Computed values

formula, symmetry, functional, remark, result
NaEu4S5, I4/m, r2SCAN+rVV10, -, resistivity times mean free path along worst axis 80.0 ×10⁻¹⁶ Ω m²; spin polarisation of current 100 %
K2Ag2GeBr6, C2/m, r2SCAN+SOC, -, r2SCAN gap with the coupling 2.14 eV
Ca2Ni3Ge, R-3m, r2SCAN, -, interband ε2 (3 eV) 6.7; interband ε2 (5 eV) 6.2
Fe3Pd4, C2/m, r2SCAN, "metallic, and in good metals electrons carry most of the heat", bulk over shear modulus 3.48; longitudinal sound speed 4.91 km/s; transverse sound speed 2.24 km/s; mean sound speed 2.52 km/s; Debye temperature 312 K; minimum lattice thermal conductivity 0.90 W/(m K)